Calculated properties

Q: What does DFT-r2SCAN give for a (111)-oriented surface of bixbyite lanthanum(III) oxide?
A: The EA (semi-local DFT) is 1.36 eV and the semilocal ionization energy is 5.26 eV.
Measurements on La2O3 (P-3m1) find an electron affinity of 1.9 eV.